{"compound": "Ba2 Bi2 O5", "space_group": "P2_1/c, monoclinic", "method": "PBEsol", "strong-absorption onset (α = 10 μm⁻¹) [eV]": 2.979, "R(589 nm) [%]": 20.86, "optical constant n at 589 nm": 2.681, "Im(ñ) at 589 nm": 0.032, "optical constant n at 193 nm": 1.824, "Im(ñ) at 193 nm": 1.458}
{"compound": "ordered TiSe1.2Te0.8", "space_group": "P-3m1, trigonal", "method": "r²SCAN", "computed bandgap energy [eV]": 0.00}
{"compound": "Ge1 Hf1 Os4 Zn2", "space_group": "P4/mmm, tetragonal", "method": "PBEsol", "lowest zone-centre optic mode frequency (negative when imaginary) [cm^-1]": 66.11}
{"compound": "tetragonal scheelite BiVO4", "space_group": "I4_1/a, tetragonal", "system": "(001) biaxial strain, ε = +1.6%", "method": "WC", "harmonic mean of the directional hole effective masses [m_e]": 1.153}
{"compound": "Ga3Al4P6As", "space_group": "R3m", "system": "+3.6% biaxial strain in the (0001) plane", "method": "r2SCAN-L", "computed bandgap energy [eV]": 1.38}
{"compound": "Al1 Nb1 Ni2", "space_group": "P4/mmm, tetragonal", "method": "r²SCAN", "remark": "doubtful", "Fermi-surface average of vF [10⁵ m/s]": 4.522}
{"compound": "Ni4 S4 Ti1", "space_group": "I-42m, tetragonal", "method": "PBEsol", "remark": "without LO-TO splitting", "highest-frequency Γ mode without LO–TO splitting [cm^-1]": 477}
{"compound": "Ni1 O3 Zn2", "space_group": "P-3m1, trigonal", "method": "SevenNet-l3i5 (machine-learned potential)", "lowest zone-centre optic mode frequency (negative when imaginary) [cm^-1]": 92.65}
{"compound": "Co1 Ir1 Mo1 Rh1", "space_group": "Pmmm, orthorhombic", "method": "r²SCAN", "bulk modulus K [GPa]": 310}
{"compound": "Ge4 S2 Se1 Sn4 Te5", "space_group": "P2/m, monoclinic", "method": "v2-sregTM", "computed bandgap energy [eV]": 0.00}
{"compound": "Au6 Mg1 Pd1", "space_group": "I4/mmm, tetragonal", "system": "(001) biaxial strain, ε = -1.6%", "method": "PBEsol", "volume per atom [Å³ per atom]": 16.4}
{"compound": "Fe2 Si2 U1", "space_group": "I4/mmm, tetragonal", "system": "(001) biaxial strain, ε = +2.25%", "method": "LDA (VWN)", "magnetization M [Bohr magnetons per atom]": 0.00}